w-GaN with 6.25% Si and 2.08% compensating vacancies on the cation sublattice, unstressed, disorder represented by a single Ga₄₄Si₃N₄₈ quasirandom cell
functional: DFT-PBEsol
remark: not checked against measurements
cell length a: 3.167 Å
lattice constant c: 5.165 Å

the (211) surface of antipolar orthorhombic (Pbca) ZrO2, long axis a, with water at a chemical potential of -1.5 eV from a free molecule's energy at 0 K, lowest termination found
functional: r2SCAN+rVV10
remark: not checked against measurements
water coverage: 4.4 H2O per nm²

vapor-phase conversion of WOCl₄ and AlH(CH₃)₂ into WH(O)Cl₃ and Al(CH₃)₂Cl by exchange of ligands
functional: transition-state theory with Eckart tunneling on r2SCAN-D4//ωB97X-D3(BJ)
remark: not checked against measurements; in ωB97M-V at 300 °C it's limited by collisions, so only an upper bound; one step's saddle wasn't found in DFT; overstated, as the saddle lies below the reactants
log₁₀ of the rate coefficient in cm³ molecule⁻¹ s⁻¹ at 100 °C in the high-pressure limit: -9.5
log₁₀ of the rate coefficient in cm³ molecule⁻¹ s⁻¹ at 200 °C in the high-pressure limit: -9.5
log₁₀ of the rate coefficient in cm³ molecule⁻¹ s⁻¹ at 300 °C in the high-pressure limit: -9.4
log₁₀ of the rate coefficient in cm³ molecule⁻¹ s⁻¹ at 400 °C in the high-pressure limit: -9.4

La10Si8O3 in P6/mmm, r2SCAN structure
functional: r2SCAN with spin–orbit coupling
v_F (Fermi-surface average): 2.89 ×10⁵ m/s